First-principles data

When the initial uptake of tetrakis(dimethylamido)molybdenum after the inhibitor (dimethylamino)trimethylsilane (100 Pa; a layer with a one-molecule gap in each cell wherever it stays) on bare TiN(100) versus amorphous SiO2 with 4.1 OH per nm² (precursor at 10 Pa) is calculated with transition-state theory on r²SCAN+rVV10 (no better than guessing on published processes) (remark: this method missed its lab check on sticking probabilities; first steps on ideal surfaces, not a film's selectivity; one patch of a glass that a learned potential made; the slab has a lower form; this approach missed its lab check on selectivity; uptake on SiO2 is rough; uptake on TiN(100) may be too high), the log10(rate on TiN(100) / rate on SiO₂) at 150 °C is 13.0 and the log10(rate on TiN(100) / rate on SiO₂) at 250 °C is 12.2.